Calculated properties

NbMnPtAl (space group F-43m); DFT-PBEsol; lowest optical phonon at the zone centre (negative if imaginary): 149.2 cm⁻¹
V2Pt2Se5Te3 (space group P3m1); r²SCAN+rVV10; lowest optical phonon at the zone centre (negative if imaginary): -64.12 cm⁻¹
CoAu2SnIn (space group P3m1); MACE-MPA-0 (machine-learned potential); volume: 20 Å³ per atom
MoNi3Cu4 (space group P-4m2); DFT (LDA); elastic constant C33: 264.1 GPa; elastic constant C44: 102.8 GPa; largest spin moment on one atom: 0.000 μB; Poisson's ratio (Hill average): 0.377; longitudinal speed of sound in a polycrystal: 5.569 km/s; transverse speed of sound in a polycrystal: 2.475 km/s
CaZn2Ga (space group R-3m); PET-OMAD-S (machine-learned potential); bulk modulus: 49 GPa
MnNi2Li (space group Fm-3m), on the lattice of MnPd2Li; MACE-MPA-0 (machine-learned potential); longitudinal speed of sound in a polycrystal: 3.662 km/s; transverse speed of sound in a polycrystal: 2.172 km/s; elastic Debye temperature: 294.6 K
WSbBi (space group C2/m); r²SCAN+rVV10; mean distance from the W site to its 13 nearest neighbours: 2.969 Å
Sc3TiSn2N2 (space group P3m1), (0001) in-plane biaxial strain of -0.8%; r²SCAN+D3(BJ)-ATM; volume: 16 Å³ per atom
Rb2HgF6 (space group Fm-3m); DFT-r2SCAN; energy of formation: -1.9 eV per atom
YLu3Cu4C4 (space group Amm2); DFT-PBEsol; energy relative to the I-42m order: -0.004 meV/atom
CoCu6 (space group Fmmm); DFT-PBEsol; volume: 11 Å³ per atom
MgCdZnSe3 (space group P63mc), at 6 GPa; DFT (LDA); volume: 23 Å³ per atom
VPbO2 (space group R-3m), tetrahedral spin order; DFT-PBEsol; density of states within about 0.4 eV of the Fermi level: 0.886 states/eV per atom; largest spin moment on one atom: 1.270 μB
ZrTaAu8 (space group Cmmm); DFT-r2SCAN; volume: 18 Å³ per atom
Fe6SnSi (space group P4/mmm); DFT-r2SCAN (remark: doubtful: it includes the strain energy of another functional's geometry); energy of formation: 0.0 eV per atom
Ag4Sn3Se8 (space group R-3m), (11-20) in-plane biaxial strain of -0.8%; DFT-PBEsol; density of states within about 0.4 eV of the Fermi level: 0.306 states/eV per atom; energy relative to the unstrained cell: 0.929 meV/atom; mean in-plane stress, positive in tension: -0.703 GPa